{"compound": "bare Cu(111)", "system": "inhibitor layer of thiophene (bound by thiophene → C4H3S* + ½ H2), 1.48 nm² cell", "method": "RPBE//r²SCAN+rVV10", "remark": "r2SCAN+rVV10 missed its lab check on layers' densities and losses", "reaction energy per added molecule (from 0 to 0.7 per nm²) [eV]": 1.12, "reaction energy per added molecule (from 0.7 to 1.3 per nm²) [eV]": 1.03, "reaction energy per added molecule (from 1.3 to 2 per nm²) [eV]": 1.14, "reaction energy per added molecule (from 2 to 2.7 per nm²) [eV]": 1.13, "reaction energy per added molecule (from 2.7 to 3.4 per nm²) [eV]": 1.20, "reaction energy per added molecule (from 3.4 to 4 per nm²) [eV]": 1.42}
{"compound": "HBr + bare rutile SnO2(110) system", "system": "coverage 0.78 per nm², reacted: split into Br (on Sn) and H (on O), 1 Br-H bond opened", "method": "HSE06-D3//r²SCAN+rVV10", "remark": "not checked against measurements; depends on the slab's thickness", "reactive adsorption energy from the gas (negative if exothermic) [eV]": -2.70}
{"compound": "graphite(0001) surface", "system": "one impact of a neutral 14 eV Ar atom, incident at 60° from the normal, on a line that passes 1.80 Å from C at the top and 0.95 Å from C at the top, slab at 0 K, depths below the host's highest atom, negative above it", "method": "r²SCAN molecular dynamics", "remark": "one trajectory, not a mean", "distance from the projectile to its nearest atom (at 49.2 fs) [Å]": 2.22, "distance from the projectile to its nearest atom (at 51.1 fs) [Å]": 2.21, "distance from the projectile to its nearest atom (at 70.2 fs) [Å]": 2.73, "distance from the projectile to its nearest atom (at 89.4 fs) [Å]": 2.91, "distance from the projectile to its nearest atom (at 108.4 fs) [Å]": 3.45, "distance from the projectile to its nearest atom (at 127.5 fs) [Å]": 3.74}
{"compound": "ZnEt2 adsorbed on bare Rh(111)", "system": "coverage 1.01 per nm², reacted: split into ZnC2H5 (on Rh) and C2H5 (on Rh), 1 Zn-C bond opened", "method": "vdW-DF2", "remark": "the same calculation in r2SCAN+rVV10 missed its lab check", "reactive adsorption energy from the gas (negative if exothermic) [eV]": -1.67}
{"compound": "reaction Ti(N(CH3)2)* → Ti* + N(CH3)2* on Al-terminated γ-TiAl(110)", "method": "RPBE//rev-vdW-DF2", "remark": "this method puts whole depositions too far uphill", "reaction energy (each species adsorbed separately) [eV]": 0.62}
{"compound": "interstitial H near the interface of SiO2 on Si(001) under 1.5% biaxial compression", "system": "8.3 Å into the Si from interface 1, bonded to 2 Si at charge +1, bonded to 1 Si at charge -1", "method": "HSE", "remark": "one site in one model; a metastable level; this method missed its lab check; includes rebonding", "vertical level above valence band of Si (charge -1 to 0) [eV]": 0.23, "relaxation energy after the vertical transition (charge -1 to 0) [eV]": 0.31, "mass-weighted displacement ΔQ between the charge states (0/-1) [amu^½ Å]": 5.8}
{"compound": "GaAs (F-43m) with Si on 1.56% of the As sites (3.4×10²⁰ cm⁻³)", "system": "periodic array of neutral dopants, at the undoped r2SCAN lattice, no spin-orbit coupling", "method": "r²SCAN", "remark": "not checked against measurements", "Fermi level below the valence band edge (undoped host with as many holes in rigid bands) [eV]": 0.143, "density of states at the Fermi level (undoped host with as many holes in rigid bands) [per eV per cm³]": 3.7e+21}
{"compound": "(CH3)3CNH2 adsorbed on Al-terminated Al3Ta(110)", "method": "rev-vdW-DF2", "shortest bond from adsorbate N to surface Al [Å]": 2.10, "C-C bond length within the adsorbate [Å]": 1.53, "C-N bond length within the adsorbate [Å]": 1.51}
{"compound": "bare Mo(110)", "system": "(2,4-dimethylpentadienyl)(ethylcyclopentadienyl)ruthenium adsorbed, 1.12 nm² cell", "method": "r²SCAN+rVV10", "remark": "crowded by its periodic images; the adsorbed molecule has a nearly broken bond", "change in the cell's dipole moment on adsorption (positive if its positive end points outward) [e Å]": 0.89, "change in work function on adsorption [eV]": -1.49, "zero-point correction to the adsorption energy [eV]": -0.26}
{"compound": "single Y atom on freestanding 1T-PtSe2 monolayer with one Se vacancy in the top Se layer", "system": "where it lands from above, in a periodic sheet of 47 atoms", "method": "HSE06+rVV10 on r²SCAN+rVV10 geometries", "highest filled level relative to the vacuum (on the atom's side) [eV]": -5.34, "lowest empty level relative to the vacuum (on the atom's side) [eV]": -4.98}
{"compound": "isolated neutral V–La diatomic system", "system": "lowest electronic state found, relative to the separate atoms", "method": "scalar-relativistic ωB97M-V", "remark": "not checked against measurements", "interaction energy (2.2 Å apart) [eV]": -1.337}
{"compound": "Ni at the coincidence interface of Cu(111) with β-Si3N4(0001)", "system": "one solute atom per 0.50 nm², matched at 9:1 surface cells, rotated by 0°, Si3N4 strained by -0.3% and -0.3%", "method": "GGA-PBEsol", "remark": "not checked against measurements; an idealized interface, with no sites tried inside the Si3N4", "segregation energy from a substitutional site in bulk Cu (negative if bound) (most stable site) [eV]": -0.30}
{"compound": "glassy Ga2O3", "system": "O atom (bonded to 3 Ga; 2.60 Å from the defect) at an O vacancy holding one H (charge +1; as H on metal; the missing O was bonded to 3 Ga; nearest metals Ga at 1.7 Å, Ga at 2.0 Å, Ga at 2.0 Å, Ga at 2.9 Å and Ga at 3.1 Å)", "method": "r²SCAN", "remark": "not checked against measurements; a learned potential made the glass; without the cell's charged background, about 0.2 eV higher per unit of positive charge; with the core hole its sign may differ", "initial-state O 1s binding-energy shift (relative to its element's mean in the defect-free film) [eV]": 0.52, "initial-state O 1s binding-energy shift (relative to the same atom without the defect) [eV]": 0.47}
{"compound": "amorphous In-Ga-Zn oxide (In:Ga:Zn = 4:1:1)", "system": "O atom (neighbours Zn at 1.93 Å (which has 4 O), Zn at 1.94 Å (4 O), In at 2.01 Å (5 O), Zn at 2.16 Å (5 O)), defect-free, quenched sample 1, 1 eV broadening, energy scale calibrated to ZnO's measured peak", "method": "r²SCAN with a full core hole", "remark": "not checked against measurements; a learned potential made the glass", "peak cross-section of the O K-edge absorption (1st of 3 peaks) [Mb]": 1.04, "peak cross-section of the O K-edge absorption (2nd of 3 peaks) [Mb]": 0.74, "peak cross-section of the O K-edge absorption (3rd of 3 peaks) [Mb]": 0.72}
{"compound": "O interstitial in amorphous In-Ga-Zn-O (In:Ga:Zn = 1:3:2)", "system": "charge -2, as an oxide ion, with O bonded to Ga at 1.97 Å, Ga at 2.12 Å, In at 2.13 Å, In at 2.22 Å", "method": "r²SCAN", "remark": "a learned potential made the glass", "highest harmonic wavenumber of the defect's atoms, with the host held [cm-1]": 520, "Bader charge of that O [e]": -1.31}
{"compound": "surface-chlorinated (-111)-oriented monoclinic HfO2 carrying 2.3 terminally bound and 6.9 bridge-bonded Cl per nm²", "system": "MoOCl4 adsorbed, 1.31 nm² cell", "method": "transition-state theory on optB88-vdW//r²SCAN+rVV10", "remark": "not checked against measurements; includes the strain of a crowded layer", "Arrhenius activation energy of molecular desorption (250 °C) [eV]": 0.59, "log10 of the rate constant of molecular desorption in s⁻¹ (150 °C)": 9.7, "log10 of the rate constant of molecular desorption in s⁻¹ (250 °C)": 11.1, "log10 of the rate constant of molecular desorption in s⁻¹ (350 °C)": 12.0, "log10 of the rate constant of molecular desorption in s⁻¹ (450 °C)": 12.6}
{"compound": "wurtzite GaN", "system": "N_i, charge +2, spin 1/2, about C1 symmetry, nucleus: N with 1 N at 1.18 Å and 2 Ga at 2.12 to 2.17 Å, part of the defect and with the most spin", "method": "r²SCAN on HSE06 geometries", "remark": "in a test radical the isotropic part was over 25% off the all-electron value", "isotropic ¹⁴N hyperfine coupling a [MHz]": 30.2, "axial ¹⁴N hyperfine coupling b (A∥ = a + 2b) [MHz]": 31.1}
{"compound": "the gas-phase dissociative ionization e⁻ + Cu(acac)(NH3) → Cu(NH3)⁺ + acac + 2 e⁻", "system": "acac: acetylacetonato", "method": "B2GP-PLYP-D3(BJ)//ωB97X-D3(BJ)", "remark": "not checked against measurements", "thermochemical threshold energy at 0 K [eV]": 10.00}
{"compound": "MIM structure with a monoclinic HfO2(010) dielectric, TiN(001) electrodes and 3.7 × 10¹⁴ cm⁻² of excess O", "system": "O atom (bonded to 4 Hf at 2.12 to 2.33 Å; 2.5 Å from the defect's centre; 4.3 Å into the monoclinic HfO2(010) from the electrode's outer plane) at an O vacancy (2.0 Å into the monoclinic HfO2(010) from the electrode's outer plane) in a stack", "method": "LAK ΔSCF on r²SCAN geometries", "remark": "atoms' shifts narrowly missed their lab check; one small model of the interface; a lower structure may be missing", "core-level O 1s binding-energy shift (relative to the same atom without the defect) [eV]": 0.06}
{"compound": "amorphous SiO2 surface bearing 4.1 OH groups per nm²", "system": "reaction O-H* + HfCl4 → O-HfCl3* + HCl at a full inhibitor layer of trimethoxy(propyl)silane (bound by Si(nPr)(OMe)3 + H* → SiC5H13O2* + CH4O; 2.8 per nm²), 1.45 nm² cell", "method": "rev-vdW-DF2//r²SCAN+rVV10", "remark": "not checked against measurements; one patch of a glass that a learned potential made; the separated products may be too high; the slab has a lower form", "reaction energy (from the separated reactants to the separated products) [eV]": 0.81}
{"compound": "the reaction Ru(CH3C(CH)CHC(CH2)CH3)* → Ru* + CH3C(CH)CHC(CH2)CH3* on Ru(0001)", "method": "harmonic transition-state theory on r²SCAN+rVV10//rev-vdW-DF2", "remark": "the same calculation in rev-vdW-DF2 missed its lab check on barriers", "log10 of the forward rate constant in s⁻¹ (200 °C)": 6.8, "log10 of the forward rate constant in s⁻¹ (300 °C)": 7.7, "log10 of the forward rate constant in s⁻¹ (400 °C)": 8.4, "log10 of the backward rate constant in s⁻¹ (300 °C, per site at unit coverages)": 3.8}
{"compound": "reaction in water of the H2PO4⁻ anion with the silicon nitride model compound SiF3-N(SiH3)2 to break the Si–N bond", "system": "3 further explicit waters, etchant at 1 mol/L, associative path", "method": "ωB97M-V/SMD//B3LYP-D4", "remark": "this method missed its lab check", "electronic energy of the reactant complex relative to the separated reactants [kJ/mol]": -30.7, "electronic energy of the first transition state relative to the separated reactants (Si-O forms) [kJ/mol]": -30.3, "electronic energy of the first intermediate relative to the separated reactants (adduct) [kJ/mol]": -30.4, "electronic energy of the second transition state relative to the separated reactants (H transfer) [kJ/mol]": -26.4, "electronic energy of the second intermediate relative to the separated reactants (adduct) [kJ/mol]": -89.1, "electronic energy of the third transition state relative to the separated reactants (Si-O forms) [kJ/mol]": -54.5}
{"compound": "the gas-phase reaction Ir(hfac)3 → Ir(hfac)2 + hfac", "system": "hfac: hexafluoroacetylacetonato", "method": "a collision-limit estimate on PBE0-D3(BJ)", "remark": "not checked against measurements", "log10 of an upper bound on the high-pressure rate constant in s⁻¹ (200 °C)": -14.0, "log10 of an upper bound on the high-pressure rate constant in s⁻¹ (300 °C)": -7.6, "log10 of an upper bound on the high-pressure rate constant in s⁻¹ (400 °C)": -3.2}
{"compound": "wurtzite BeO", "system": "F_O, charge +1, no free-carrier scattering, 1e20 defects/cm³, averaged over directions", "method": "PBEsol (partly with r²SCAN force constants) + T-matrix and Boltzmann transport", "remark": "the same calculation in r2SCAN missed its lab check on dopants that give free carriers", "lattice thermal conductivity at 300 K (with only the defect's mass change) [W/(m K)]": 361}
{"compound": "HfO2-covered GaN(0001)", "system": "Hf atom (bonded to 7 O at 1.98 to 2.59 Å; 4.8 Å into the amorphous HfO2 from the interface at the Ga face (0001) of GaN) in a stack", "method": "HSE", "remark": "one small model of the interface", "intrinsic-atomic-orbital (IAO) charge of Hf (ground state) [e]": 1.54}
{"compound": "an isolated pair of neutral H and P atoms", "system": "lowest electronic state found", "method": "scalar-relativistic r²SCAN", "highest occupied orbital energy (0.05 Å apart) [eV]": -6.82, "highest occupied orbital energy (0.07 Å apart) [eV]": -6.98, "highest occupied orbital energy (0.1 Å apart) [eV]": -7.06, "highest occupied orbital energy (0.125 Å apart) [eV]": -7.03, "highest occupied orbital energy (0.15 Å apart) [eV]": -6.97, "highest occupied orbital energy (0.2 Å apart) [eV]": -6.85}
{"compound": "an isolated pair of neutral Fe and Te atoms", "system": "lowest electronic state found, spin-unrestricted", "method": "scalar-relativistic r²SCAN", "expectation value of S² (2.2 Å apart)": 6.06}
{"compound": "monoclinic ZrO2", "space_group": "P21/c", "system": "Ge on Zr's site, charge -2", "method": "r²SCAN", "Bader charge of Zr (mean over 2 atoms 3.6 Å from the defect's centre) [e]": 2.67, "Bader charge of O (mean over 2 atoms 3.6 Å from the defect's centre, the lower in value of 2 sorts there) [e]": -1.35, "Bader charge of O (one atom 3.6 Å from the defect's centre, the higher in value of 2 sorts there) [e]": -1.31, "Bader charge of Zr (one atom 3.8 Å from the defect's centre) [e]": 2.65, "Bader charge of Zr (one atom 4.1 Å from the defect's centre) [e]": 2.65, "Bader charge of O (one atom 4.6 Å from the defect's centre) [e]": -1.30}
{"compound": "amorphous Al2O3 surface bearing 7.2 OH groups per nm²", "system": "reaction O-H* + Hf(NMe2)4 → O-Hf(NMe2)3* + HNMe2 (Hf(NMe2)4 = tetrakis(dimethylamido)hafnium) at a full inhibitor layer of ethanol (bound by EtOH + OH* → C2H5O* + H2O; 5.4 per nm²), 1.11 nm² cell, gas at 10 Pa", "method": "transition-state theory on optB88-vdW//r²SCAN+rVV10", "remark": "not checked against measurements; a surface atom is drawn up, over an unknown barrier; from a constrained structure, not a true saddle; one patch of a glass that a learned potential made; the slab has a lower form; the top may be a constrained point on the way into the layer; with estimated vibrations", "log10 of the rate constant of the reaction from the adsorbed state in s⁻¹ (250 °C)": -3.1}
{"compound": "(2×1) Si(001) with H termination everywhere else", "system": "band of the symmetric stretch of H bonded to B and Si (mixed with the antisymmetric stretch of H bonded to B and Si; one mode per cell) at the reacting site after the step B2H6(g) → BH3* + BH3(g) (at the two atoms of one dimer (bare Si and bare Si)), 2.4 nm² cell", "method": "rev-vdW-DF2", "remark": "not checked against measurements; the product may have lower forms", "infrared intensity (per cell, field normal to the surface) [km/mol]": 5.7}
{"compound": "low-density amorphous structure of InGaZnO4 at 5.53 grams per cubic centimetre", "system": "Ga atom (bonded to 4 O; 3.43 Å from the defect) at interstitial H (charge -1; as H on metal; nearest metals Ga at 1.5 Å, Ga at 2.5 Å, Zn at 2.8 Å, Ga at 3.3 Å and Ga at 3.4 Å)", "method": "HSE06 on r²SCAN geometries", "remark": "such values missed their lab check; a learned potential made the glass; usually not the lowest form at this charge; includes a lasting rearrangement of the glass", "quadrupole coupling C_Q of ⁷¹Ga [MHz]": 16.3}
{"compound": "clean Si0.5Ge0.5(001)-2×1", "system": "band of the symmetric Ge-H stretch of GeH3 bonded to Si (one mode per cell) at the reacting site after the step GeH4(g) → GeH3* + H* (at the two atoms of one dimer (bare Si and bare Si)), 2.5 nm² cell", "method": "GGA-PBEsol", "remark": "not checked against measurements; the product may have lower forms", "infrared intensity (per cell, field normal to the surface) [km/mol]": 24}